Rh$_5$Fe$_4$Mg (P4/mmm) by LDA → net spin moment 1.7 Bohr magnetons per atom